DFT results

Q: What does DFT (r2SCAN) give for Ge on Si's site next to Ti on Si's site in β-Si3N4 in P63/m (charge 0, atom: Ge with 4 N at 1.82 to 1.83 Å, part of the defect)?
A: The ground-state q$_{Bader}$(Ge) is 2.19 e.

Task: estimate the DFT (r2SCAN) result for germanium hopping between interstitial positions in N1 V2 in P-31m.
Answer: Bader charge on Ge in the most stable configuration -1.15 e, magnetic moment of Ge in the lowest-energy state 0 μ_B, defect-induced volume change upon relaxation, lowest-energy state 18.2 Å³ and d$_{min}$(Ge-V) in the lowest-energy configuration 2.26 Å

Q: What does DFT (r2SCAN) give for vacancy-mediated germanium diffusion in Mo1 P1 in P-6m2 (substitutional on the P site, paired with V_P)?
A: The Bader atomic charge of germanium in the transition-state configuration is -0.38 e, the Ge magnetic moment at the saddle point is 0 μ_B, the saddle-point relaxation volume is 0.0 Å³, the nearest germanium-molybdenum distance at the transition state is 2.51 Å and the nearest germanium-phosphorus distance at the transition state is 3.12 Å.

Task: estimate the DFT (r2SCAN) result for Ge$_\text{Ti}$ in N2 Ta1 Ti1 in I4$_{1}$/amd (alloy with an ordered atomic arrangement).
Answer: Bader charge on Ge 1.85 e, local magnetic moment on Ge 0 μ_B, Ω$_{rel}$ 2.5 Å³ and d$_{min}$(Ge-N) 2.05 Å

Task: estimate the DFT (r2SCAN) result for substitutional germanium on an tantalum site in a-Ta$_{50}$Si$_{20}$N$_{30}$ (mean across local environments, one per site) (remark: a learned potential made the glass).
Answer: Bader charge of Ge -0.03 e, volume of the Bader basin of Ge 16.5 Å³, magnetic moment of Ge 0 μ_B and NN distance around Ge 2.14 Å

Q: What does DFT (r2SCAN) give for the Ga$_\text{Ge}$–Va$_\text{Ge}$ complex in diamond-cubic Ge in Fd-3m (defect charge -1, lattice constants taken from experiment) (remark: the ground state's spin is unsure)?
A: The net Bader charge of one germanium atom located 2.7 Å from the centre of the defect is 0.00 e, the mean Bader charge per atom for 2 Ge atoms lying 2.8 Å from the defect center is 0.03 e, the mean Bader charge per atom for 3 Ge atoms lying 3.0 Å from the defect center is -0.11 e, the mean Bader charge per atom for 2 Ge atoms lying 4.0 Å from the defect center is 0.00 e, the mean Bader charge per atom for 2 Ge atoms lying 4.1 Å from the defect center is -0.01 e and the net Bader charge of one germanium atom located 4.2 Å from the centre of the defect is -0.03 e.

Q: What does r2SCAN on r2SCAN+rVV10 geometries give for a surface Ge atom (bonded to 2 Cl, Si and Ge; 2.1 Å below the adsorbate-free surface's top heavy atom) beside intact adsorbed O2 on Si$_{0.5}$Ge$_{0.5}$(100)-(2×1) with the dangling bond of every dimer atom saturated by one Cl (θ = 0.82 nm⁻²) (remark: one random arrangement of the alloy; at best metastable, as a reacted form is lower; a bond of the surface opens)?
A: The ground-state partial charge on Ge from Bader analysis is 0.59 e.

Q: What does DFT (r2SCAN) give for an added Ge atom in C1 N1 Ti2 in I4$_{1}$/amd (ordered alloy, substitutional on the N sublattice via kick-out of the host N)?
A: The Bader charge on Ge is -0.51 e, the local magnetic moment on Ge is 0 μ_B, the Ω$_{rel}$ is 21.9 Å³, the d$_{min}$(Ge-C) is 1.85 Å and the d$_{min}$(Ge-Ti) is 2.33 Å.

Task: estimate the DFT (r2SCAN) result for cleavage through a sheet of Ge on Si sites in the (001) plane of MoSi2 in I4/mmm (C11b structure, 2.44 Ge per nm² or 1 per 4 primitive cells of the plane, neutral cell, cut between atomic planes 1.33 Å apart, with Si outermost on both sides, with Ge in the crystal before cleaving).
Answer: Bader charge on Ge -0.17 e, d$_{min}$(Ge-Si) 2.613 Å and sheet-normal dilatation 0.02 Å

Q: What does r2SCAN on r2SCAN+rVV10 geometries give for a Ge atom (bonded to 4 Cl, and to 2 O of the surface) of intact adsorbed GeCl4 on non-crystalline HfO$_{2}$ carrying 6.7 OH per nm² of surface (θ = 0.84 nm⁻²) (remark: one small patch, and a learned potential made the glass; at best metastable, as a reacted form is lower)?
A: The ground-state partial charge on Ge from Bader analysis is 2.13 e, the final-state partial charge on Ge from Bader analysis, including the charge of the core hole is 2.16 e and the core-hole-induced increase in the adsorbate's Bader electron count (overestimates CT) is 0.28.

Q: What does DFT (r2SCAN) give for an Ge atom inserted into amorphous Ni$_{55}$W$_{45}$ (seeded in the largest open-volume sites and relaxed, site-averaged) (remark: a learned potential made the glass)?
A: The atoms-in-molecules (AIM) charge on Ge in its relaxed site is -0.19 e, the Bader volume of Ge at its equilibrium site is 13.9 Å³, the magnetic moment of Ge at its equilibrium site is 0 μ_B and the minimum interatomic distance to Ge at its resting site is 2.34 Å.

Task: estimate the DFT (r2SCAN) result for the B$_\text{Al}$–Ge$_\text{Al}$ complex in w-AlN (charge +1, atom: Ge with 4 N at 1.86 to 1.91 Å, part of the defect).
Answer: ground-state q$_{Bader}$(Ge) 2.00 e

Q: What does DFT (r2SCAN) give for Ge on Zr's site next to Nb on Zr's site in monoclinic ZrO2 in P21/c (charge -1, atom: Ge with 3 O at 1.94 to 2.03 Å, part of the defect)?
A: The ground-state q$_{Bader}$(Ge) is 1.43 e.